## Al₄Cu₂NiPt (Pmmm, orthorhombic)
MS2 results
calculated band gap: 0.00 eV

## Sn₂ReHfS₈ (C2/m, monoclinic)
PBEsol results
ΔE_f: -0.65 eV/atom

## Pt2Al3 (I4/mmm), on the lattice of Co2Al3
r2SCAN results
density of states within about 0.2 eV of the Fermi energy: 0.188 states/eV per atom

## MoHfTiSi₆ (P2, monoclinic)
PBEsol results
ΔE_f: -0.61 eV/atom

## SnNa₂Cl₄F₂ (C2/m, monoclinic)
PBEsol results
ΔE_f: -1.79 eV/atom

## Be₂Li₂PAs (P-6m2, hexagonal)
PBEsol results
remark: without LO-TO splitting
highest phonon wavenumber at q = 0 (without LO–TO splitting): 661 cm⁻¹

## Pd2AgZn (Fm-3m)
HISS results
remark: without LO-TO splitting
highest phonon wavenumber at q = 0 (without LO–TO splitting): 195 cm⁻¹

## Ga₃InP₃As (R3m, rhombohedral)
HSE06 results
calculated band gap: 1.12 eV

## NbBaSbO₆ (Cm, monoclinic)
optB86b-vdW results
ΔE_f: -2.49 eV/atom

## Zr3S5Te (P31m)
HSE06 results
remark: doubtful: it includes the strain energy of another functional's geometry
ΔE_f: -1.63 eV/atom

## ZrTiAg (I4mm), +2% uniaxial strain along [100]
r2SCAN results
remark: without LO-TO splitting
highest phonon wavenumber at q = 0 (without LO–TO splitting): 251 cm⁻¹

## YRhSi (P4/nmm)
WC results
density of states within about 0.4 eV of the Fermi energy: 0.677 states/eV per atom